First-principles data

CO2(ads) → CO(ads) + O(ads) on Ir(111) at an O precoverage of 5.8 nm⁻², A = 1.03 nm²
functional: RPBE//rev-vdW-DF2
remark: the barrier may be too high, as the path starts above the reactants' lowest state; the reactant is unbound in this method, so this means little
activation energy (Ea) relative to the adsorbed reactant state: 1.36 eV

reaction Ru(MeCp)* → Ru* + (MeCp)* on Ru(0001)
functional: RPBE//rev-vdW-DF2
remark: DFT didn't follow the whole path
activation energy (Ea) relative to the adsorbed reactant state: 1.57 eV

CHOH dissociation into CH and OH on the Si-terminated (011) surface of PtSi (lattice axes b < a < c)
functional: rev-vdW-DF2
remark: this method missed its lab check
activation energy (Ea) relative to the adsorbed reactant state: 0.74 eV

the reaction SiF2* → SiF* + F* on Mo(111)
functional: r²SCAN+rVV10//rev-vdW-DF2
remark: the same calculation in rev-vdW-DF2 missed its lab check
activation energy (Ea) relative to the adsorbed reactant state: 0.31 eV
energy of the activated complex relative to the reactant in the gas phase: -3.33 eV

the reaction Rh(CH2CHCH2)2* → Rh(CH2CHCH2)* + CH2CHCH2* on Rh(211)
functional: rev-vdW-DF2
remark: this method missed its lab check
activation energy (Ea) relative to the adsorbed reactant state: 0.04 eV

reaction Al(C2H5)3* → Al(C2H5)2* + C2H5* on Al/Ni-terminated NiAl(110) precovered with 6.4 CO per nm², A = 0.94 nm²
functional: r²SCAN+rVV10//rev-vdW-DF2
remark: the same calculation in rev-vdW-DF2 missed its lab check on clean surfaces' barriers; the saddle has no imaginary mode on a rigid slab
activation energy (Ea) relative to the adsorbed reactant state: 0.12 eV
energy of the activated complex relative to the reactant in the gas phase: -0.75 eV

reaction AlH(N(CH3)2)* → Al(N(CH3)2)* + H* on Al-terminated Al3Ti(110)
functional: optB88-vdW//rev-vdW-DF2
remark: the same calculation in rev-vdW-DF2 missed its lab check
activation energy (Ea) relative to the adsorbed reactant state: 0.80 eV

bond scission in SiH3N(CH3)2* yielding SiH2N(CH3)2* + H* on Si-terminated CoSi2(111) after adsorption of an additional 16.1 Si atoms nm⁻², A = 1.12 nm²
functional: optB88-vdW//rev-vdW-DF2
remark: the same calculation in rev-vdW-DF2 missed its lab check on clean surfaces' barriers
activation energy (Ea) relative to the adsorbed reactant state: 0.52 eV
energy of the activated complex relative to the reactant in the gas phase: -0.30 eV

reaction SiH2Br* → SiHBr* + H* on Si-terminated ZrSi2(021) (axes c < a < b)
functional: r²SCAN+rVV10//rev-vdW-DF2
remark: the same calculation in rev-vdW-DF2 missed its lab check
activation energy (Ea) relative to the adsorbed reactant state: 0.60 eV

reaction Al(acac)(CH3)* → Al(acac)* + CH3* on Al/Ir-terminated IrAl(110), acac: acetylacetonate
functional: rev-vdW-DF2
remark: this method missed its lab check
activation energy (Ea) relative to the adsorbed reactant state: 0.90 eV

CH3NCH2* dissociation to CH3NCH* and H* on C54-phase TiSi2(131) with mixed Si/Ti termination (indexed with a < b < c)
functional: r²SCAN+rVV10//rev-vdW-DF2
remark: the same calculation in rev-vdW-DF2 missed its lab check
activation energy (Ea) relative to the adsorbed reactant state: 0.67 eV
energy of the activated complex relative to the reactant in the gas phase: -1.72 eV

the reaction CH3CCH2* → CH3CCH* + H* on Co/Si-terminated CoSi(100)
functional: RPBE//rev-vdW-DF2
activation energy (Ea) relative to the adsorbed reactant state: 1.24 eV

Br loss from SiHBr2* to give SiHBr* and Br* on the Si-terminated (10-11) facet of hexagonal-phase MoSi2
functional: r²SCAN+rVV10//rev-vdW-DF2
remark: the same calculation in rev-vdW-DF2 missed its lab check; the surface itself rearranges; an earlier saddle may be higher
activation energy (Ea) relative to the adsorbed reactant state: 0.03 eV

TaF3(ads) → TaF2(ads) + F(ads) on Al-terminated Al3Ta(110)
functional: r²SCAN+rVV10//rev-vdW-DF2
remark: the same calculation in rev-vdW-DF2 missed its lab check
activation energy (Ea) relative to the adsorbed reactant state: 0.46 eV
energy of the activated complex relative to the reactant in the gas phase: -3.19 eV

elementary step CH3N(CH2)CH2CHN(C)CH3* → CH3N(C)CHCH2N(CH2)CH2* + H* at the Al/Co-terminated (110) surface of CoAl
functional: optB88-vdW//rev-vdW-DF2
remark: the same calculation in rev-vdW-DF2 missed its lab check
activation energy (Ea) relative to the adsorbed reactant state: 0.76 eV

CH3N(ads) → CH3(ads) + N(ads) on Si-terminated Mo3Si(110)
functional: r²SCAN+rVV10//rev-vdW-DF2
remark: the same calculation in rev-vdW-DF2 missed its lab check
activation energy (Ea) relative to the adsorbed reactant state: 1.91 eV

elementary step Ti(NH)I2* → TiNI2* + H* at the N/Ti-terminated (100) surface of TiN
functional: RPBE//rev-vdW-DF2
activation energy (Ea) relative to the adsorbed reactant state: 1.31 eV

the reaction SiHCl3* → SiCl3* + H* on Si-terminated NiSi2(111)
functional: RPBE//rev-vdW-DF2
remark: the reactant is unbound in this method, so this means little
activation energy (Ea) relative to the adsorbed reactant state: 0.66 eV

elementary step HCO* + * → CO* + H* on Ni(111)
functional: r²SCAN+rVV10//rev-vdW-DF2
remark: the same calculation in rev-vdW-DF2 missed its lab check
activation energy (Ea) relative to the adsorbed reactant state: 0.16 eV

decomposition of adsorbed Al(CH3)3Cl to adsorbed Al(CH3)2Cl and adsorbed CH3 on the Cu(111) surface
functional: rev-vdW-DF2
remark: this method missed its lab check
activation energy (Ea) relative to the adsorbed reactant state: 0.30 eV

HCN(ads) → CH(ads) + N(ads) on Si-terminated NbSi2(10-12)
functional: rev-vdW-DF2
remark: this method missed its lab check; the barrier may be far too high, as the path may not begin at the reactant's lowest pose
activation energy (Ea) relative to the adsorbed reactant state: 0.93 eV
energy of the activated complex relative to the reactant in the gas phase: -1.25 eV

conversion of the adsorbed acetylacetonate complex Al(acac)Cl to Al(acac)* and Cl* on Al3Sc(111) terminated by a mixed aluminum–scandium layer, acac: acetylacetonate
functional: r²SCAN+rVV10//rev-vdW-DF2
remark: the same calculation in rev-vdW-DF2 missed its lab check; an earlier saddle may be higher
activation energy (Ea) relative to the adsorbed reactant state: 0.45 eV

elementary step CH3NH* → CH3N* + H* at the Si/Ti-terminated (0001) surface of Ti5Si3
functional: r²SCAN+rVV10//rev-vdW-DF2
remark: the same calculation in rev-vdW-DF2 missed its lab check; run without spin, with rev-vdW-DF2's change with spin added; the program warned about an electronic state
activation energy (Ea) relative to the adsorbed reactant state: 0.38 eV

elementary step CH3CCH2* + * → CH2CCH2* + H* on Co(0001)
functional: rev-vdW-DF2
remark: this method missed its lab check
activation energy (Ea) relative to the adsorbed reactant state: 0.54 eV

reaction Ir(acac)(CO)2* → Ir(acac)(CO)* + CO* on Si-terminated IrSi(011) (axes b < a < c), acac: acetylacetonate
functional: RPBE//rev-vdW-DF2
remark: the saddle has no imaginary mode on a rigid slab
activation energy (Ea) relative to the adsorbed reactant state: 0.10 eV
energy of the activated complex relative to the reactant in the gas phase: -0.57 eV

bond scission in CH3N* yielding CH2N* + H* on Si-terminated TiSi(210) (axes chosen so that b < c < a)
functional: rev-vdW-DF2
remark: this method missed its lab check
activation energy (Ea) relative to the adsorbed reactant state: 0.76 eV

elementary step COH* + * → CO* + H* on W(110)
functional: r²SCAN+rVV10//rev-vdW-DF2
remark: the same calculation in rev-vdW-DF2 missed its lab check
activation energy (Ea) relative to the adsorbed reactant state: 1.03 eV